DFT results

r2SCAN+rVV10 predicts that monoclinic Ra3SnSi3Se (Cm) has a shear modulus of elasticity of 21 GPa and an E of 52 GPa.
r²SCAN predicts that tetragonal Cu4CdFeIn2Te8 (P-4) has a shear modulus of elasticity of 17 GPa and an E of 47 GPa.
r²SCAN gives the (001) surface of monoclinic Li8Ca5MgSi4N12 (C2/m) (remark: may be polar) a surface energy γ of 1.45 J/m^2.
evGW0 from r2SCAN predicts that triclinic N2S4O2 (P-1) has a minimum direct band gap (evGW0) of 4.83 eV.
HSE06 gives tetragonal Co8Mn7CrS16 (P-4) a computed E_g of 1.43 eV.
r²SCAN predicts that hexagonal Sc6Ta3C6S2Br (P63/mmc) has a crystallographic density D_x of 6.88 g/cm3, a ΔE vs. competing phases of 5 meV per atom, a cohesion energy of 6.84 eV per atom and a DOS at E_F of 0.25 per eV per atom.
r²SCAN gives trigonal Ba2GeSe3 (P31) a computed E_g of 2.15 eV.
r²SCAN gives tetragonal NdIr2Si2 (I4/mmm) a shear modulus of elasticity of 113 GPa and an E of 278 GPa.